With PBEsol, we obtain for the (10-10) NiScLaP2 surface (P63mc) (t_film = 13.8 Å) a density of electronic states g(E) within roughly 0.2 eV on either side of the Fermi level of 0.477 states/eV per atom.